DFT results

## amorphous InGaZnO4 of low density (5.53 g/cm³), In atom (neighbours O at 2.02, 2.07, 2.08 and 2.10 Å; nearest metal Zn at 3.20 Å; 4.49 Å from the defect) at an O vacancy holding one H (charge 0; as H on metal; the missing O was bonded to 1 In and 2 Zn; nearest metals Zn at 1.3 Å, Zn at 2.1 Å, In at 2.1 Å, Ga at 3.1 Å and Zn at 3.7 Å)
LAK on r2SCAN geometries results
remark: not checked against measurements; a learned potential made the glass; it may ionize in a larger cell; the isotropic part lacks core polarization; this form is never the stable one in HSE06
A_iso(¹¹⁵In): 116 MHz
smallest-magnitude principal value of the ¹¹⁵In hyperfine tensor: 114 MHz
¹¹⁵In HFCC (intermediate-magnitude principal component): 115 MHz
¹¹⁵In hyperfine coupling tensor principal component (largest in magnitude): 119 MHz

## amorphous phase of In-Ga-Zn-O with 2:1:1 cation stoichiometry, In atom (neighbours O at 2.00, 2.07, 2.12, 2.16 and 2.39 Å; nearest metal In at 3.19 Å; 2.89 Å from the defect) at interstitial H (charge 0; as H on metal; nearest metals Ga at 1.9 Å, Zn at 2.6 Å, Ga at 2.7 Å, Ga at 2.8 Å and In at 2.9 Å)
HSE06 on r2SCAN geometries results
remark: a learned potential made the glass; this method's Ga and In couplings were 30 to 70% too small in two measured radicals; the isotropic part lacks core polarization; this form is never the stable one in HSE06
A_iso(¹¹⁵In): -30.5 MHz
smallest-magnitude principal value of the ¹¹⁵In hyperfine tensor: -30.0 MHz
¹¹⁵In HFCC (intermediate-magnitude principal component): -30.6 MHz
¹¹⁵In hyperfine coupling tensor principal component (largest in magnitude): -31.0 MHz

## a-In-Zn-O (cation ratio In:Zn = 1:2), In atom (neighbours O at 2.12, 2.17, 2.18, 2.19 and 2.20 Å; nearest metal Zn at 2.87 Å; 2.19 Å from the defect) at an O vacancy (charge +1; the missing O was bonded to 3 In and 2 Zn; nearest metals Zn at 1.8 Å, In at 2.2 Å, In at 2.4 Å, Zn at 2.5 Å and In at 2.7 Å)
r²SCAN results
remark: not checked against measurements; a learned potential made the glass; it may ionize in a larger cell; this method's Ga and In couplings were 30 to 70% too small in two measured radicals; the isotropic part lacks core polarization; this form is never the stable one in HSE06
A_iso(¹¹⁵In): 1014 MHz
smallest-magnitude principal value of the ¹¹⁵In hyperfine tensor: 972 MHz
¹¹⁵In HFCC (intermediate-magnitude principal component): 973 MHz
¹¹⁵In hyperfine coupling tensor principal component (largest in magnitude): 1098 MHz

## amorphous phase of In-Ga-Zn-O with 5:1:6 cation stoichiometry, In atom (neighbours O at 2.13, 2.15, 2.15, 2.20, 2.22 and 2.42 Å; nearest metal Zn at 3.02 Å; 4.27 Å from the defect) at an O vacancy (charge +1; the missing O was bonded to 1 In, 1 Ga and 2 Zn; nearest metals Zn at 1.8 Å, Zn at 1.8 Å, In at 2.6 Å, Ga at 2.9 Å and Zn at 3.5 Å)
LAK on r2SCAN geometries results
remark: not checked against measurements; a learned potential made the glass; it may ionize in a larger cell; the isotropic part lacks core polarization; this form is never the stable one in HSE06
A_iso(¹¹⁵In): 57.3 MHz
smallest-magnitude principal value of the ¹¹⁵In hyperfine tensor: 56.9 MHz
¹¹⁵In HFCC (intermediate-magnitude principal component): 57.1 MHz
¹¹⁵In hyperfine coupling tensor principal component (largest in magnitude): 57.9 MHz

## amorphous phase of In-Ga-Zn-O with 1:2:1 cation stoichiometry, In atom (neighbours O at 2.04, 2.16 and 2.16 Å; nearest metal Ga at 2.88 Å; 1.89 Å from the defect) with the most spin in its sphere at an O vacancy (charge +1; the missing O was bonded to 1 In, 1 Ga and 1 Zn; nearest metals In at 1.9 Å, Zn at 2.0 Å, Ga at 2.6 Å, Ga at 3.7 Å and Ga at 3.9 Å)
HSE06 on r2SCAN geometries results
remark: not checked against measurements; a learned potential made the glass; this method's Ga and In couplings were 30 to 70% too small in two measured radicals; the isotropic part lacks core polarization; this form is never the stable one in HSE06
A_iso(¹¹⁵In): 5929 MHz
smallest-magnitude principal value of the ¹¹⁵In hyperfine tensor: 5815 MHz
¹¹⁵In HFCC (intermediate-magnitude principal component): 5817 MHz
¹¹⁵In hyperfine coupling tensor principal component (largest in magnitude): 6155 MHz

## a-In-Ga-O (cation ratio In:Ga = 3:1), In atom (neighbours O at 2.10, 2.13, 2.14, 2.27, 2.28 and 2.29 Å; nearest metal In at 3.12 Å; 4.3 Å from the defect) at an O vacancy (charge +1; the missing O was bonded to 1 In and 2 Ga; nearest metals Ga at 1.7 Å, Ga at 2.2 Å, In at 2.2 Å, In at 3.2 Å and Ga at 3.2 Å)
LAK on r2SCAN geometries results
remark: not checked against measurements; a learned potential made the glass; the isotropic part lacks core polarization; this form is never the stable one in HSE06
A_iso(¹¹⁵In): 94.0 MHz
smallest-magnitude principal value of the ¹¹⁵In hyperfine tensor: 89.0 MHz
¹¹⁵In HFCC (intermediate-magnitude principal component): 90.0 MHz
¹¹⁵In hyperfine coupling tensor principal component (largest in magnitude): 102 MHz

## amorphous phase of In-Ga-Zn-O with 2:3:1 cation stoichiometry, In atom (neighbours O at 2.11, 2.12, 2.14, 2.21, 2.31 and 2.40 Å; nearest metal Ga at 2.94 Å; 2.97 Å from the defect) at interstitial H (charge 0; as H on metal; nearest metals Zn at 1.9 Å, Zn at 1.9 Å, In at 2.8 Å, In at 3.0 Å and Ga at 3.2 Å)
HSE06 on r2SCAN geometries results
remark: a learned potential made the glass; this method's Ga and In couplings were 30 to 70% too small in two measured radicals; the isotropic part lacks core polarization; this form is never the stable one in HSE06
A_iso(¹¹⁵In): -31.2 MHz
smallest-magnitude principal value of the ¹¹⁵In hyperfine tensor: -30.2 MHz
¹¹⁵In HFCC (intermediate-magnitude principal component): -31.3 MHz
¹¹⁵In hyperfine coupling tensor principal component (largest in magnitude): -32.1 MHz

## amorphous In-Ga-Zn oxide (In:Ga:Zn = 3:1:1), In atom (neighbours O at 2.15, 2.18, 2.18, 2.20, 2.23 and 2.41 Å; nearest metal Zn at 3.11 Å; 5.15 Å from the defect) at an O vacancy (charge +1; the missing O was bonded to 2 In and 1 Zn; nearest metals In at 1.5 Å, In at 2.5 Å, Zn at 2.7 Å, Ga at 3.2 Å and In at 3.5 Å)
HSE06 on r2SCAN geometries results
remark: not checked against measurements; a learned potential made the glass; this method's Ga and In couplings were 30 to 70% too small in two measured radicals; the isotropic part lacks core polarization; this form is never the stable one in HSE06
A_iso(¹¹⁵In): 83.6 MHz
smallest-magnitude principal value of the ¹¹⁵In hyperfine tensor: 79.8 MHz
¹¹⁵In HFCC (intermediate-magnitude principal component): 80.3 MHz
¹¹⁵In hyperfine coupling tensor principal component (largest in magnitude): 90.6 MHz